DFT results

optB88-vdW gives ReSnTe₄ (space group P2/m) a calculated bandgap energy of 0.00 eV. r²SCAN gives RbRhSe2 (space group R-3m) a directional harmonic mean hole mass ⟨1/mh*⟩⁻¹ of 1.123 m₀, a G_Hill of 31.68 GPa, a Hill-averaged Young's modulus of 80.52 GPa, a C11 of 122.7 GPa and a C12 of 36.79 GPa. r2SCAN-L gives Rh₂ScYbTe₂ (space group P4̄m2) (+0.5% biaxial strain in the (001) plane) an electronic density of states near the Fermi level (within about 0.2 eV) of 0.580 states/eV per atom, an E_strain of 0.463 meV atom⁻¹ and a mean in-plane stress σ∥ (positive = tensile) of 0.819 GPa. OFR2 gives Ti3Sn (space group Cmcm) (-3% biaxial strain in the (001) plane) a calculated bandgap energy of 0.00 eV.